* transition state in the aqueous oxidation of the Ge-Ge bond of GeH(GeH3)(OH)-GeH3 (a cluster model of germanium) by H2O2 with F⁻, 3 further explicit waters, etchant at 1 mol/L, its parts already together, one-step oxidation; at this point: 2 Ge-O bonds form, Ge-Ge breaks, O-O breaks and 3 H transfers: ωB97M-V/SMD//B3LYP-D4 Wiberg bond order between the central Ge and the leaving Ge 0.66, intrinsic atomic orbital (IAO) charge on the Ge center 0.74 e, net atomic charge of the leaving Ge from IAO population analysis 0.25 e, Ge-O WBO (bond being formed) 0.53
* second intermediate in the aqueous oxidation of the Ge-Ge bond of GeH2(OH)-GeH3 (a cluster model of germanium) by H2SO5, 3 further explicit waters, etchant at 1 mol/L, its parts already together, multistep oxidation; at this point: adduct: ωB97M-V/SMD//B3LYP-D4 Wiberg bond order between the central Ge and the leaving Ge 0.97, intrinsic atomic orbital (IAO) charge on the Ge center 0.66 e, net atomic charge of the leaving Ge from IAO population analysis 0.28 e
* first transition state in the aqueous cleavage of the Ge-Ge bond of Ge(GeH3)(OH)2-GeH3 (a cluster model of germanium) by OH⁻, 2 further explicit waters, etchant at 1 mol/L, associative path; at this point: Ge-O forms: ωB97M-V/SMD//B3LYP-D4 Wiberg bond order between the central Ge and the leaving Ge 0.92, intrinsic atomic orbital (IAO) charge on the Ge center 0.94 e, net atomic charge of the leaving Ge from IAO population analysis 0.23 e, Ge-O WBO (bond being formed) 0.11
* second transition state in the aqueous cleavage of the Ge-Ge bond of Ge(GeH3)2(OH)-GeH3 (a cluster model of germanium) by HF with H3O⁺, 3 further explicit waters, etchant at 1 mol/L, its parts already together, associative path; at this point: Ge-Ge breaks: ωB97M-V/SMD//B3LYP-D4 Wiberg bond order between the central Ge and the leaving Ge 0.17, intrinsic atomic orbital (IAO) charge on the Ge center 0.87 e, net atomic charge of the leaving Ge from IAO population analysis -0.34 e
* first intermediate in the aqueous cleavage of the Ge-Ge bond of Ge(GeH3)(OH)2-GeH3 (a cluster model of germanium) by HF2⁻, 3 further explicit waters, etchant at 1 mol/L, associative path; at this point: adduct: ωB97M-V/SMD//B3LYP-D4 Wiberg bond order between the central Ge and the leaving Ge 0.93, intrinsic atomic orbital (IAO) charge on the Ge center 0.94 e, net atomic charge of the leaving Ge from IAO population analysis 0.25 e, Wiberg bond index of the newly formed Ge–F bond 0.28
* first intermediate in the aqueous cleavage of the Ge-Ge bond of GeH(OH)2-GeH3 (a cluster model of germanium) by HF2⁻ with NH4⁺, 3 further explicit waters, etchant at 1 mol/L, its parts already together, associative path; at this point: adduct: ωB97M-V/SMD//B3LYP-D4 Wiberg bond order between the central Ge and the leaving Ge 0.94, intrinsic atomic orbital (IAO) charge on the Ge center 1.06 e, net atomic charge of the leaving Ge from IAO population analysis 0.25 e, Wiberg bond index of the newly formed Ge–F bond 0.36